First-principles data

compound  space group  case  theory  remark  result  measured
ordered In0.75Ga0.25P0.5Sb0.5  R3m  +3.6% equibiaxial strain in (0001), other strain components zero  PBEsol  -  lowest optical phonon frequency at Γ (imaginary shown as negative) 32.29 cm^-1  -
MgZnPb2Br8  C2/m  -4.5% uniaxial strain along [010]  r2SCAN+D3(BJ)  -  lowest optical phonon frequency at Γ (imaginary shown as negative) 26.71 cm^-1  -
ordered BeSe0.25Te0.75  P-4m2  under an applied pressure of 4 GPa  PBEsol  -  lowest optical phonon frequency at Γ (imaginary shown as negative) 76.20 cm^-1; lattice thermal conductivity (κ_xx + κ_yy + κ_zz)/3 at 300 K 55.33 W/(m K); in-plane (⊥ c) lattice thermal conductivity at 300 K 60.16 W/(m K); lattice thermal conductivity in the c direction at 300 K 45.67 W/(m K); κ_l,avg (300 K, no isotope scattering) 82.80 W/(m K)  -
Pb3SnS4  Amm2  +1.6% equibiaxial strain in (001)  r2SCAN+rVV10  -  lowest optical phonon frequency at Γ (imaginary shown as negative) -74.06 cm^-1  -
PbSr3S4  P4/mmm  with the lattice vectors of BaSr3S4  SevenNet-l3i5 (machine-learned potential)  -  lowest optical phonon frequency at Γ (imaginary shown as negative) -64.71 cm^-1  -
D019 MoIr3  -  +2.4% equibiaxial strain in (11-20), other strain components zero  PET-MAD-S 1.6 (machine-learned potential)  -  lowest optical phonon frequency at Γ (imaginary shown as negative) 81.94 cm^-1  -
TaNS  C2/m  -  r2SCAN+D3(BJ)-ATM  -  lowest optical phonon frequency at Γ (imaginary shown as negative) 21.76 cm^-1; mean clamped-ion dielectric constant 7.364; long-wavelength index of refraction (isotropic average) 2.714  -
TiRuRhGe  F-43m  with the lattice vectors of MnRuRhGe  HSE06  -  lowest optical phonon frequency at Γ (imaginary shown as negative) 82.05 cm^-1  -
cyclohexasulfur (sulfur)  -  -  HSE06+D3  -  lowest optical phonon frequency at Γ (imaginary shown as negative) 65.85 cm^-1  -
Mg3HgO4  Pmmm  -  LDA  -  lowest optical phonon frequency at Γ (imaginary shown as negative) -87.36 cm^-1  -
ordered Cs1.5Rb0.5CuP  Pm  -  PET-MAD-S 1.6 (machine-learned potential)  -  lowest optical phonon frequency at Γ (imaginary shown as negative) 43.95 cm^-1  -
Y2GeS  R-3m  -  r2SCAN  -  lowest optical phonon frequency at Γ (imaginary shown as negative) 129.7 cm^-1  -
Al4Si  I4/m  -  MACE-MPA-0 (machine-learned potential)  -  lowest optical phonon frequency at Γ (imaginary shown as negative) 146.6 cm^-1  -
Rb2SnH6  Fm-3m  -  PBEsol  -  lowest optical phonon frequency at Γ (imaginary shown as negative) 77.89 cm^-1  -
cubic perovskite BaMoO3  Pm-3m  -3% uniaxial strain along [111]  SG4  -  lowest optical phonon frequency at Γ (imaginary shown as negative) 132.9 cm^-1  -
HfSnO4  Cmmm  -  PET-MAD-S 1.6 (machine-learned potential)  -  lowest optical phonon frequency at Γ (imaginary shown as negative) 118.7 cm^-1; lattice thermal conductivity (κ_xx + κ_yy + κ_zz)/3 at 300 K 31.02 W/(m K); κ_l,avg (300 K, no isotope scattering) 31.61 W/(m K)  -
Cd3Pb2STe4  R3m  with the lattice vectors of Cd3Hg2STe4  r2SCAN  -  lowest optical phonon frequency at Γ (imaginary shown as negative) -31.68 cm^-1  -
Hf4BN3  Pm-3m  -  HSE06  -  lowest optical phonon frequency at Γ (imaginary shown as negative) 151.5 cm^-1  -
CdIn2GeSbAs3  Cm  +0.75% [010] uniaxial strain  SevenNet-l3i5 (machine-learned potential)  -  lowest optical phonon frequency at Γ (imaginary shown as negative) 47.09 cm^-1  -
AgCu8  I4/mmm  -  r2SCAN  -  lowest optical phonon frequency at Γ (imaginary shown as negative) 61.87 cm^-1  -
SrCaPt2Ga  Imm2  -0.5% biaxial strain in the (010) plane  SevenNet-0 (machine-learned potential)  -  lowest optical phonon frequency at Γ (imaginary shown as negative) 56.56 cm^-1  -
Ag2Au  I4/mmm  with the lattice vectors of Pd2Au  PBEsol  -  lowest optical phonon frequency at Γ (imaginary shown as negative) 104.5 cm^-1  -
In2Ga3BSb6  Pmm2  -  PBEsol  metallic, and in good metals electrons carry most of the heat; the lattice part leaves out scattering by electrons, so may be too high  lowest optical phonon frequency at Γ (imaginary shown as negative) 29.11 cm^-1; lattice thermal conductivity (κ_xx + κ_yy + κ_zz)/3 at 300 K 6.203 W/(m K); κ_l,avg (300 K, no isotope scattering) 6.279 W/(m K)  -
Al5C3N  P63mc  +3% equibiaxial strain in (10-10), other strain components zero  PBEsol  -  lowest optical phonon frequency at Γ (imaginary shown as negative) 77.38 cm^-1; mean clamped-ion dielectric constant 7.532; long-wavelength index of refraction (isotropic average) 2.744  -
ScPb  Cmcm  -  PET-OMAD-S (machine-learned potential)  -  lowest optical phonon frequency at Γ (imaginary shown as negative) 48.85 cm^-1  -
Al3PAs2  P3m1  +1% [1-100] uniaxial strain  PBEsol  -  lowest optical phonon frequency at Γ (imaginary shown as negative) 64.71 cm^-1; lattice thermal conductivity (κ_xx + κ_yy + κ_zz)/3 at 300 K 45.84 W/(m K); in-plane (⊥ c) lattice thermal conductivity at 300 K 50.93 W/(m K); lattice thermal conductivity in the c direction at 300 K 35.66 W/(m K); κ_l,avg (300 K, no isotope scattering) 45.84 W/(m K)  -
Mn3V2O8  P-1  -  PBEsol  -  lowest optical phonon frequency at Γ (imaginary shown as negative) -43.70 cm^-1  -
NiAl  P63/mmc  -  HSE06  -  lowest optical phonon frequency at Γ (imaginary shown as negative) 213.3 cm^-1  -
ordered Hg0.2Cd0.8S0.2Se0.8  R3m  -  HSE06  -  lowest optical phonon frequency at Γ (imaginary shown as negative) 22.12 cm^-1  -
CaC2-type barium peroxide  -  strained +3.6% in shear between [001] and [110]  r2SCAN  -  lowest optical phonon frequency at Γ (imaginary shown as negative) 168.3 cm^-1; mean clamped-ion dielectric constant 3.362; long-wavelength index of refraction (isotropic average) 1.834  unstrained BaO2 (I4/mmm): refractive index 1.775 (at 589 nm, middle principal value)
HfW3C2As2  P3m1  -  PBEsol  -  lowest optical phonon frequency at Γ (imaginary shown as negative) 65.36 cm^-1  -
ordered In0.5Ga0.5As0.5Sb0.5  R3m  -  r2SCAN  -  lowest optical phonon frequency at Γ (imaginary shown as negative) 42.16 cm^-1  -